AlB₂N₂P [P3m1, #156] by PET-OMAD-S (machine-learned potential) => second-order elastic constant C44 130.7 GPa, ν (Hill average) 0.254, Vickers hardness (empirical model) 18.43 GPa, speed of sound (longitudinal, polycrystalline) 10.81 km/s, vt (polycrystal) 6.206 km/s, elastic Debye temperature θD 972.6 K
MgZn₃O₄ (magnesium zinc oxide) [Amm2, #38], +1% uniaxial strain along [100] by PET-OMAD-S (machine-learned potential) => strain energy 0.464 meV atom⁻¹, stress along the uniaxial loading direction (positive for tension) 1.217 GPa